Calculated properties

## BCuS6Si2 (I-42d)
r2SCAN meta-GGA results
energy of formation: -0.6 eV per atom

## Os2TaAl (Fm-3m), temperature: 300
Boltzmann equation in r²SCAN results
remark: without scattering by electrons
mean lattice thermal conductivity in r2SCAN at 300 K: 42.8 W/(m K)
lattice thermal conductivity in its worst direction at 300 K by the Boltzmann equation in r2SCAN: 42.81 W/(m K)
ratio of the best direction's lattice thermal conductivity to the worst's at 300 K by the Boltzmann equation in r2SCAN: 1.00

## Ba2C3FLi (P4/mbm)
r2SCAN meta-GGA results
shear modulus: 31 GPa
Young's modulus: 80 GPa

## Mn2N4WZn (Pmn21)
HSE06 hybrid DFT results
calculated least direct gap: 3.11 eV
density: 6.72 g/cm³
energy above competing phases: -53 meV/atom

## (110) La10PbS16 surface (P-4)
r2SCAN meta-GGA results
ionization potential: 5.0 eV

## InSbTeSe2 (R3m)
HSE06 hybrid DFT results
calculated least direct gap: 0.90 eV

## Ge2I2ORb4S7Sb2 (P1)
r²SCAN+rVV10 with the gap of HSE06, with independent particles results
film's extinction coefficient k at 193 nm: 1.26
film's refractive index n at 193 nm: 2.23

## Mg2Sb3(BF4)4F9 (P1)
r²SCAN+rVV10 results
net moment: 0.0 μB per atom